Computed values

Within DFT (r2SCAN), CoNiSi4 (space group P4/mmm) (remark: doubtful) is found to have a density of states within about 0.4 eV of the Fermi level of 0.193 states/eV per atom.
Within DFT (PBEsol), the (10-10) surface of AuCuSn2 (space group P-3m1) (14.7 Å film) is found to have a work function of 4.3 eV.
Substitutional palladium in face-centered cubic Pt (1 in 27) was studied in r2SCAN+SOC, where its density of states within about 0.4 eV of the Fermi level equals 1.329 states/eV per atom.
Within DFT (PBE), HfZr2Sn3N8 (space group C2/m) is found to have a volume of 14 Å³/atom.
Within PBE+D3(BJ), a tin-on-arsenic substitution in AlBNAs (space group Cm) (under -1.5% of biaxial strain in the (10-10) plane (on the ordered crystal's own axes), 25% Sn) is found to have a calculated gap between filled and empty levels of 0.000 eV.
Within DFT (PBEsol), As2PN5 (space group Cm) is found to have an electron effective mass of 0.33 m_e.
Within DFT-LDA, orthorhombic PtSi(010) surface (space group Pnma) (5.5 Å film) (remark: doubtful: it includes the strain energy of another functional's geometry) is found to have a surface energy of 1.9 J/m2.
Ru2CoNi3Al6 (space group Cmmm) was studied in AM05, where its density of states within about 0.4 eV of the Fermi level equals 0.427 states/eV per atom.
A neutral Pt vacancy (site 2 of 3) in PdPtGe (space group P1) (27-atom cell, from the pure elements) was studied in DFT (r2SCAN) (remark: doubtful: it includes the strain energy of another functional's geometry), where its formation energy equals 0.5 eV.
A neutral gallium-on-arsenic antisite defect (site 6 of 8) in ordered Ga0.5Al0.5As (space group P3m1) (48-atom cell) was studied in DFT-LDA, where its calculated gap between filled and empty levels equals 0.000 eV.
Within HSEsol, ordered HgSe0.5Te0.5(110) surface (space group Pmc21) (7.8 Å film) is found to have a calculated band gap of 1.2 eV.
The (11-20) surface of wurtzite SiGe (space group P63mc) (11.9 Å film, hydrogen-capped) was studied in MS2, where its ionization potential equals 4.8 eV.
NiFe(100) surface (space group Pmmn) (7.5 Å film) was studied in DFT (PBEsol), where its density of states within about 0.2 eV of the Fermi level equals 1.073 states/eV per atom, its spin polarisation near the Fermi level equals -63.70 % and its largest spin moment on one atom equals 2.917 μB.
A neutral Cs vacancy in α-CsCl (space group Pm-3m) (32-atom cell) was studied in DFT (PBEsol), where its mean outward shift of the defect site's first shell of neighbours equals 0.121 Å and its largest shift of a host atom equals 0.224 Å.
Within PET-OMAD-S (machine-learned potential), In2Ga2As3Sb (space group Amm2) is found to have a bulk modulus of 53 GPa.
Within PET-OMat-S (machine-learned potential), a silicon-on-arsenic substitution (site 5 of 6) in In2AlAs3 (space group P3m1) (1 in 24) is found to have a substitution energy of 1.3 eV.